Formula & Symmetry & Functional & Result \\
\hline
Zn₃Ag₂Ba & Cmcm & DFT (r2SCAN) & mean atomic volume 21.4 Å^3/atom \\
AgNi₈Y₃ & R3m & DFT (r2SCAN) & ⟨q_Bader⟩(Y) 1.56 e; ⟨q_Bader⟩(Ni) -0.54 e; ⟨q_Bader⟩(Ag) -0.36 e \\